Relaxed structures from a DFT study of CH3 adsorbed on Ru(0001) precovered with 2.9 PF3 per nm²

They can include metastable forms and reference structures, such as a clean host or a free molecule. Learned potentials proposed many of the starting structures, and made any amorphous part.

A slab (CF9H3P3Ru64), relaxed in rev-vdW-DF2 with the first 32 atoms held:
80
Lattice="10.8425 0 0 -5.4212 9.3898 0 0 0 22.5" pbc="T T F"
Ru 0 1.565 6
Ru 2.711 1.565 6
Ru 5.421 1.565 6
Ru 8.132 1.565 6
Ru -1.355 3.912 6
Ru 1.355 3.912 6
Ru 4.066 3.912 6
Ru 6.777 3.912 6
Ru -2.711 6.26 6
Ru 0 6.26 6
Ru 2.711 6.26 6
Ru 5.421 6.26 6
Ru -4.066 8.607 6
Ru -1.355 8.607 6
Ru 1.355 8.607 6
Ru 4.066 8.607 6
Ru 1.355 0.783 8.138
Ru 4.066 0.783 8.138
Ru 6.777 0.783 8.138
Ru 9.487 0.783 8.138
Ru 0 3.13 8.138
Ru 2.711 3.13 8.138
Ru 5.421 3.13 8.138
Ru 8.132 3.13 8.138
Ru -1.355 5.477 8.138
Ru 1.355 5.477 8.138
Ru 4.066 5.477 8.138
Ru 6.777 5.477 8.138
Ru -2.711 7.825 8.138
Ru 0 7.825 8.138
Ru 2.711 7.825 8.138
Ru 5.421 7.825 8.138
Ru 0.015 1.556 10.26
Ru 2.72 1.554 10.271
Ru 5.42 1.554 10.26
Ru 8.139 1.56 10.255
Ru -1.35 3.91 10.284
Ru 1.353 3.912 10.257
Ru 4.08 3.912 10.26
Ru 6.784 3.911 10.279
Ru 0.011 6.247 10.264
Ru 5.429 6.247 10.263
Ru -2.704 6.263 10.258
Ru 2.717 6.256 10.254
Ru -4.053 8.606 10.267
Ru -1.357 8.605 10.265
Ru 1.368 8.606 10.272
Ru 4.064 8.605 10.27
Ru 1.365 0.773 12.322
Ru 4.061 0.774 12.321
Ru 0.011 3.14 12.318
Ru 5.418 3.139 12.316
Ru -1.364 5.464 12.325
Ru 1.361 5.473 12.319
Ru 4.068 5.473 12.321
Ru 6.796 5.464 12.324
Ru -2.707 7.824 12.327
Ru 2.716 7.787 12.322
Ru 6.797 0.809 12.362
Ru 9.474 0.807 12.357
Ru 2.711 3.128 12.435
Ru 8.134 3.126 12.363
Ru 0.002 7.814 12.428
Ru 5.425 7.812 12.435
C 8.132 1.599 14.053
H 7.229 1.111 14.505
H 9.016 1.102 14.522
H 8.127 2.654 14.455
P 2.713 3.104 14.636
P 5.522 7.657 14.63
P 0.001 7.794 14.628
F 1.902 1.987 15.42
F 4.076 2.943 15.431
F 4.984 6.359 15.368
F -0.597 6.567 15.43
F -3.922 7.734 15.376
F 1.378 7.888 15.417
F -0.746 8.938 15.436
F 2.162 4.347 15.451
F 4.77 8.71 15.551

A slab (CF9H3P3Ru64), relaxed in rev-vdW-DF2 with the first 32 atoms held:
80
Lattice="10.8425 0 0 -5.4212 9.3898 0 0 0 22.5" pbc="T T F"
Ru 0 1.565 6
Ru 2.711 1.565 6
Ru 5.421 1.565 6
Ru 8.132 1.565 6
Ru -1.355 3.912 6
Ru 1.355 3.912 6
Ru 4.066 3.912 6
Ru 6.777 3.912 6
Ru -2.711 6.26 6
Ru 0 6.26 6
Ru 2.711 6.26 6
Ru 5.421 6.26 6
Ru -4.066 8.607 6
Ru -1.355 8.607 6
Ru 1.355 8.607 6
Ru 4.066 8.607 6
Ru 1.355 0.783 8.138
Ru 4.066 0.783 8.138
Ru 6.777 0.783 8.138
Ru 9.487 0.783 8.138
Ru 0 3.13 8.138
Ru 2.711 3.13 8.138
Ru 5.421 3.13 8.138
Ru 8.132 3.13 8.138
Ru -1.355 5.477 8.138
Ru 1.355 5.477 8.138
Ru 4.066 5.477 8.138
Ru 6.777 5.477 8.138
Ru -2.711 7.825 8.138
Ru 0 7.825 8.138
Ru 2.711 7.825 8.138
Ru 5.421 7.825 8.138
Ru 0.006 1.558 10.265
Ru 2.718 1.553 10.267
Ru 5.418 1.572 10.252
Ru 8.146 1.552 10.264
Ru -1.342 3.906 10.278
Ru 1.347 3.914 10.253
Ru 4.083 3.913 10.268
Ru 6.776 3.898 10.28
Ru 2.723 6.25 10.273
Ru -2.712 6.264 10.267
Ru 0.012 6.26 10.275
Ru 5.421 6.255 10.259
Ru -4.055 8.6 10.262
Ru -1.341 8.602 10.277
Ru 1.363 8.596 10.266
Ru 4.06 8.613 10.253
Ru 1.353 0.777 12.321
Ru 4.054 0.764 12.321
Ru 9.506 0.801 12.326
Ru 0.011 3.101 12.322
Ru 5.405 3.125 12.328
Ru 8.156 3.161 12.342
Ru -1.377 5.475 12.35
Ru 1.364 5.496 12.323
Ru 4.063 5.472 12.324
Ru -0.009 7.808 12.326
Ru 2.702 7.798 12.324
Ru -2.683 7.865 12.326
Ru 6.77 0.772 12.443
Ru 2.709 3.133 12.441
Ru 6.797 5.436 12.351
Ru 5.41 7.836 12.433
C -2.693 4.699 14.051
H 8.204 3.678 14.505
H 7.257 5.189 14.518
H -1.801 5.259 14.455
P 6.694 0.607 14.634
P 2.694 3.154 14.64
P 5.425 7.866 14.63
F 5.303 0.612 15.396
F 2.297 1.851 15.448
F 4.027 3.48 15.438
F 1.754 4.16 15.427
F 4.605 6.783 15.449
F -4.045 7.681 15.412
F 1.874 8.721 15.362
F 4.926 9.138 15.432
F 7.407 1.691 15.552

A slab (CF9H3P3Ru64), relaxed in rev-vdW-DF2 with the first 32 atoms held:
80
Lattice="10.8425 0 0 -5.4212 9.3898 0 0 0 22.5" pbc="T T F"
Ru 0 1.565 6
Ru 2.711 1.565 6
Ru 5.421 1.565 6
Ru 8.132 1.565 6
Ru -1.355 3.912 6
Ru 1.355 3.912 6
Ru 4.066 3.912 6
Ru 6.777 3.912 6
Ru -2.711 6.26 6
Ru 0 6.26 6
Ru 2.711 6.26 6
Ru 5.421 6.26 6
Ru -4.066 8.607 6
Ru -1.355 8.607 6
Ru 1.355 8.607 6
Ru 4.066 8.607 6
Ru 1.355 0.783 8.138
Ru 4.066 0.783 8.138
Ru 6.777 0.783 8.138
Ru 9.487 0.783 8.138
Ru 0 3.13 8.138
Ru 2.711 3.13 8.138
Ru 5.421 3.13 8.138
Ru 8.132 3.13 8.138
Ru -1.355 5.477 8.138
Ru 1.355 5.477 8.138
Ru 4.066 5.477 8.138
Ru 6.777 5.477 8.138
Ru -2.711 7.825 8.138
Ru 0 7.825 8.138
Ru 2.711 7.825 8.138
Ru 5.421 7.825 8.138
Ru -0.006 6.268 10.249
Ru -4.073 8.614 10.248
Ru 0.016 1.566 10.27
Ru 2.715 1.554 10.277
Ru 5.428 1.563 10.255
Ru 8.129 1.566 10.261
Ru -1.341 3.909 10.267
Ru 1.366 3.906 10.258
Ru 4.069 3.917 10.265
Ru 6.783 3.911 10.284
Ru -2.702 6.25 10.265
Ru 2.721 6.26 10.264
Ru 5.436 6.262 10.276
Ru -1.343 8.606 10.271
Ru 1.369 8.6 10.269
Ru 4.077 8.594 10.268
Ru 1.372 0.8 12.324
Ru 0.015 3.128 12.322
Ru 2.695 3.122 12.317
Ru 8.159 3.164 12.321
Ru -1.361 5.453 12.319
Ru 4.091 5.492 12.322
Ru 6.768 5.462 12.325
Ru 0.012 7.819 12.318
Ru 2.718 7.822 12.32
Ru 5.411 7.812 12.327
Ru 4.089 0.81 12.354
Ru 6.749 0.782 12.362
Ru 9.498 0.785 12.429
Ru 5.423 3.132 12.367
Ru 1.353 5.485 12.438
Ru -2.715 7.819 12.441
C 5.432 1.604 14.052
H 4.521 1.121 14.49
H 6.306 1.081 14.517
H 5.45 2.651 14.471
P 9.543 0.816 14.627
P 1.387 5.489 14.637
P -2.807 7.652 14.631
F 0.061 1.047 15.407
F 8.687 1.893 15.424
F 2.743 5.213 15.413
F -2.128 6.42 15.367
F 0.976 6.795 15.438
F -4.204 7.566 15.378
F 0.49 4.47 15.453
F 3.636 8.942 15.451
F -2.178 8.781 15.555

A slab (CF9H3P3Ru64), relaxed in rev-vdW-DF2 with the first 32 atoms held:
80
Lattice="10.8425 0 0 -5.4212 9.3898 0 0 0 22.5" pbc="T T F"
Ru 0 1.565 6
Ru 2.711 1.565 6
Ru 5.421 1.565 6
Ru 8.132 1.565 6
Ru -1.355 3.912 6
Ru 1.355 3.912 6
Ru 4.066 3.912 6
Ru 6.777 3.912 6
Ru -2.711 6.26 6
Ru 0 6.26 6
Ru 2.711 6.26 6
Ru 5.421 6.26 6
Ru -4.066 8.607 6
Ru -1.355 8.607 6
Ru 1.355 8.607 6
Ru 4.066 8.607 6
Ru 1.355 0.783 8.138
Ru 4.066 0.783 8.138
Ru 6.777 0.783 8.138
Ru 9.487 0.783 8.138
Ru 0 3.13 8.138
Ru 2.711 3.13 8.138
Ru 5.421 3.13 8.138
Ru 8.132 3.13 8.138
Ru -1.355 5.477 8.138
Ru 1.355 5.477 8.138
Ru 4.066 5.477 8.138
Ru 6.777 5.477 8.138
Ru -2.711 7.825 8.138
Ru 0 7.825 8.138
Ru 2.711 7.825 8.138
Ru 5.421 7.825 8.138
Ru 0.018 1.565 10.268
Ru 2.712 1.55 10.279
Ru 5.434 1.558 10.278
Ru 8.125 1.57 10.252
Ru -1.343 3.902 10.273
Ru 1.355 3.909 10.261
Ru 4.066 3.917 10.267
Ru 6.788 3.913 10.277
Ru -2.7 6.248 10.265
Ru -0.004 6.265 10.254
Ru 2.723 6.25 10.263
Ru 5.435 6.256 10.278
Ru -4.071 8.613 10.251
Ru -1.342 8.595 10.261
Ru 1.36 8.6 10.264
Ru 4.073 8.596 10.267
Ru 1.334 0.78 12.325
Ru 4.092 0.814 12.345
Ru 6.788 0.755 12.319
Ru -0.003 3.13 12.325
Ru 2.728 3.089 12.347
Ru 5.399 3.124 12.35
Ru 8.143 3.152 12.325
Ru -1.367 5.456 12.326
Ru 4.092 5.516 12.329
Ru 6.772 5.461 12.327
Ru 0.02 7.845 12.324
Ru 2.715 7.821 12.319
Ru 5.409 7.804 12.323
Ru 9.486 0.789 12.441
Ru 1.347 5.492 12.441
Ru -2.719 7.817 12.433
C 4.092 2.333 14.049
H 4.984 2.899 14.448
H 4.161 1.317 14.514
H 3.198 2.818 14.513
P 9.427 0.814 14.64
P 1.305 5.607 14.638
P -2.753 7.856 14.627
F 8.089 1.197 15.403
F -0.454 1.779 15.449
F 0.017 5.149 15.439
F 1.513 6.995 15.375
F -1.393 7.879 15.445
F -3.426 9.084 15.386
F 2.358 4.793 15.509
F -3.459 6.708 15.457
F 4.317 8.884 15.459

A slab (CF9H3P3Ru64), relaxed in rev-vdW-DF2 with the first 32 atoms held:
80
Lattice="10.8425 0 0 -5.4212 9.3898 0 0 0 22.5" pbc="T T F"
Ru 0 1.565 6
Ru 2.711 1.565 6
Ru 5.421 1.565 6
Ru 8.132 1.565 6
Ru -1.355 3.912 6
Ru 1.355 3.912 6
Ru 4.066 3.912 6
Ru 6.777 3.912 6
Ru -2.711 6.26 6
Ru 0 6.26 6
Ru 2.711 6.26 6
Ru 5.421 6.26 6
Ru -4.066 8.607 6
Ru -1.355 8.607 6
Ru 1.355 8.607 6
Ru 4.066 8.607 6
Ru 1.355 0.783 8.138
Ru 4.066 0.783 8.138
Ru 6.777 0.783 8.138
Ru 9.487 0.783 8.138
Ru 0 3.13 8.138
Ru 2.711 3.13 8.138
Ru 5.421 3.13 8.138
Ru 8.132 3.13 8.138
Ru -1.355 5.477 8.138
Ru 1.355 5.477 8.138
Ru 4.066 5.477 8.138
Ru 6.777 5.477 8.138
Ru -2.711 7.825 8.138
Ru 0 7.825 8.138
Ru 2.711 7.825 8.138
Ru 5.421 7.825 8.138
Ru 0.018 1.565 10.268
Ru 2.712 1.55 10.279
Ru 5.434 1.558 10.278
Ru 8.125 1.57 10.252
Ru -1.343 3.902 10.273
Ru 1.355 3.909 10.261
Ru 4.066 3.917 10.267
Ru 6.788 3.913 10.277
Ru -2.7 6.248 10.265
Ru -0.004 6.265 10.253
Ru 2.723 6.25 10.263
Ru 5.434 6.256 10.277
Ru -4.071 8.613 10.251
Ru -1.342 8.595 10.261
Ru 1.36 8.601 10.264
Ru 4.073 8.596 10.267
Ru 1.334 0.78 12.325
Ru 4.092 0.814 12.345
Ru 6.788 0.755 12.319
Ru -0.003 3.131 12.325
Ru 2.728 3.089 12.347
Ru 5.398 3.124 12.35
Ru 8.143 3.152 12.325
Ru -1.366 5.455 12.326
Ru 4.093 5.517 12.329
Ru 6.772 5.461 12.327
Ru 0.019 7.845 12.324
Ru 2.715 7.822 12.319
Ru 5.409 7.804 12.323
Ru 9.486 0.788 12.441
Ru 1.348 5.492 12.441
Ru -2.719 7.816 12.433
C 4.091 2.333 14.049
H 4.982 2.898 14.449
H 4.158 1.315 14.512
H 3.196 2.817 14.513
P 9.433 0.807 14.64
P 1.336 5.614 14.638
P -2.766 7.846 14.627
F 8.095 1.181 15.409
F -0.45 1.774 15.45
F -3.521 6.721 15.445
F 1.495 7.012 15.367
F -3.397 9.094 15.388
F 2.44 4.849 15.491
F 0.083 5.102 15.461
F -1.412 7.811 15.454
F 4.332 8.876 15.454
